First-principles data

Q: What does DFT-HSE06 give for interstitial H near the interface of HfO2/SiO2 on Si0.75Ge0.25(001) strained to Si (0.7 Å into the amorphous SiO2 from interface 4, the lower (001) face of Si0.75Ge0.25 against SiO2, bonded to 1 O at charge +1, bonded to 1 Si at charge -1, Fermi level at the VBM of Si0.75Ge0.25, against H2 molecules) (remark: one site in one model; not converged with the cell's size; its depth differs with its charge; not checked against measurements)?
A: The E^f (q = -1) is 0.52 eV.

Q: What does optB88-vdW//rev-vdW-DF2 give for AlHBr adsorbed on W(110) (remark: the same calculation in rev-vdW-DF2 missed its lab check; some starts fell apart, so it may be short-lived)?
A: The reaction energy for formation from Al(s) and HBr(g) is -3.14 eV.

Task: estimate the DFT-HSE06 result for the O-site F dopant in a-Ga2O3 (at an O site originally bonded to Ga at 1.90 Å, Ga at 1.90 Å, Ga at 1.98 Å, Fermi level at the conduction band minimum, against ½F2 and ½O2) (remark: a learned potential made the glass; not checked against measurements; one site in one model).
Answer: defect formation energy E^f[X^q] for q = +1 0.33 eV and defect formation energy E^f[X^q] for q = -1 0.26 eV

Q: What does DD-PBE0 give for N on O's site in amorphous In-Ga-Zn oxide (In:Ga:Zn = 1:4:1) (at an O site originally bonded to Ga at 1.81 Å, Ga at 1.93 Å, Ga at 1.94 Å, Fermi level at the conduction band minimum, against ½N2 and ½O2) (remark: a learned potential made the glass; not checked against measurements, and a related check on crystals missed; one site in one model)?
A: The defect formation energy E^f[X^q] for q = +1 is 6.26 eV.